Computed values

KHgMnBr5 in C2/c, No. 15 by HSE06 hybrid DFT -> max abs(m) in Mn atomic spheres 4.42 μ_B
HfMn in Fd-3m, No. 227 by r2SCAN meta-GGA -> spontaneous magnetization 0.003 T, electron spin polarisation at ε_F -2 %
Li2Mn(AsO4)(CO3) in P2_1/m, No. 11 by HSE06 hybrid DFT -> calculated VBM–CBM gap 2.9 eV
C13H5Cl4N2S in P-1, No. 2 by HSE06 hybrid DFT -> max abs(m) in N atomic spheres 0.14 μ_B
La2AuZn4Si3 in P-4m2 by r2SCAN meta-GGA -> 5d-projected electron count per La site in the occupied bands 2.5, band center ε_5d − E_F of occupied La states -2.89 eV, 4f-projected electron count per La site in the occupied bands 0.2, band center ε_4f − E_F of occupied La states -2.03 eV, 5d-projected electron count per Au site in the occupied bands 9.6, band center ε_5d − E_F of occupied Au states -5.08 eV
Na4Al3Ge3O12Br in P-43n, No. 218 by r2SCAN meta-GGA -> modulus of the aluminum nuclear quadrupole coupling e²Qq/h 0.151 MHz, highest nuclear quadrupole resonance frequency of aluminum 0.045 MHz, V_zz(Ge) 0.43 ×10²¹ V/m², η of the EFG at Ge 0.00, modulus of the germanium nuclear quadrupole coupling e²Qq/h 2.03 MHz, highest nuclear quadrupole resonance frequency of germanium 0.338 MHz
Bi2Co2O7 in Fd-3m, No. 227 by r2SCAN+U -> magnetic moment per atom 0.2 μB/atom
TiWB in Fmmm, No. 69 by r2SCAN meta-GGA -> calculated electronic band gap E_g with SOC included 0.00 eV
ZnZr(SO4)3 in R3c, No. 161 by r2SCAN meta-GGA -> calculated VBM–CBM gap 4.7 eV
TlIn4S5Br in P2_1/m, No. 11 by r2SCAN meta-GGA -> 3p-projected electron count per S site in the occupied bands 4.6, normalized first moment of the occupied S 3p projected density of states about the VBM -2.40 eV, 4p-projected electron count per Br site in the occupied bands 5.3, normalized first moment of the occupied Br 4p projected density of states about the VBM -2.53 eV
CaLaAgAu in F-43m by r2SCAN meta-GGA -> minimum Ca–Ag interatomic distance 3.22 Å, minimum La–Ag interatomic distance 3.22 Å, minimum La–Au interatomic distance 3.22 Å
MgRh2RuO6 in R3, No. 146 by r2SCAN meta-GGA -> B/G ratio 2.58, v_l 6.94 km s⁻¹, sound velocity v_T (shear mode) 3.51 km s⁻¹, mean sound speed 3.93 km s⁻¹, Debye temperature 535 K, minimum lattice thermal conductivity κ_min 1.6 W/m·K
LaCo2Ge2 in I4/mmm by r2SCAN meta-GGA -> largest sphere-integrated spin magnetic moment 1.15 μ_B
BaCu2SnGe in P4/nmm by r2SCAN meta-GGA -> bulk modulus B 67 GPa
Hf2Ni2GaBi in I-42d, No. 122 by HSE06 hybrid DFT -> calculated min. direct gap 0.43 eV, calculated electronic band gap E_g with SOC included 0.40 eV, calculated direct band gap with SOC 0.40 eV
BaCuIrO6 in C2, No. 5 by r2SCAN meta-GGA -> mean combined spin moment of each Ir atom and the polarization it induces 2 μ_B
cobaltic sulfide in R-3, No. 148 by r2SCAN meta-GGA -> density of states at the Fermi energy 0.38 per eV per atom
CaNi2SiP in P4/nmm, No. 129 by r2SCAN meta-GGA -> intensity reflection coefficient at 450 nm 39 %, intensity reflection coefficient at 550 nm 51 %, intensity reflection coefficient at 633 nm 55 %, intensity reflection coefficient at 650 nm 56 %
MnRu3Si2 in P4/mmm by r2SCAN meta-GGA -> magnetic moment per atom 0.0 μB/atom
K2Ge4O7 in P-3m1 by r2SCAN meta-GGA -> second-order elastic constant C11 163 GPa, second-order elastic constant C12 60.3 GPa, second-order elastic constant C13 20.1 GPa, second-order elastic constant C33 63.0 GPa, second-order elastic constant C44 17.6 GPa, second-order elastic constant C14 -0.8 GPa
Cm2SiI2 in P-3m1, No. 164 by r2SCAN+rVV10 -> interband contribution to ε_2 at 3 eV 4.2, interband contribution to ε_2 at 5 eV 6.8
TaNb3W2Mo6 in Immm by r2SCAN meta-GGA -> absorption cross section per particle volume (C_abs/V) for a small sphere immersed in water, 400 to 700 nm 11 μm²/μm³, absorption cross section per particle volume (C_abs/V) for a small sphere immersed in water, 700 to 1350 nm 3.8 μm²/μm³
Hf2NiPdSn2 in Pm, No. 6 by r2SCAN meta-GGA -> energy above the hull (EAH) 12 meV per atom, energy of cohesion 5.38 eV per atom, ρ_calc 10.56 g cm⁻³, SOC-corrected formation energy -0.714 eV per atom
NiAu5 in Cmmm, No. 65 by r2SCAN meta-GGA -> bulk modulus −V(∂P/∂V) 148 GPa